Computed values

TiWInC (P63mc) | PBEsol (remark: without LO-TO splitting) | highest Γ-point phonon frequency 695 cm-1
HfTaV2Ge2 (P4mm) | PBEsol (remark: without LO-TO splitting) | highest Γ-point phonon frequency 332 cm-1
COTe (R3m), -1% axial strain in the [112̄0] direction | r2SCAN+D3(BJ) (remark: doubtful: the differences between the cells may be largely numerical noise or rounding; without LO-TO splitting) | highest Γ-point phonon frequency 1974 cm-1
PbU (Pm3̄m) | r2SCAN (remark: without LO-TO splitting) | highest Γ-point phonon frequency 102 cm-1
YBaAs (I4/mmm) | PET-MAD-S 1.6 (machine-learned potential) (remark: without LO-TO splitting) | highest Γ-point phonon frequency 176 cm-1
W2Mn3Au (P63/mmc) | PBEsol (remark: without LO-TO splitting) | highest Γ-point phonon frequency 350 cm-1
GaNiAuTi (F4̄3m) | PET-OMat-S (machine-learned potential) (remark: without LO-TO splitting) | highest Γ-point phonon frequency 195 cm-1
AlPtCr (P6₃/mmc) | PBEsol (remark: not the ground state; without LO-TO splitting) | highest Γ-point phonon frequency 351 cm-1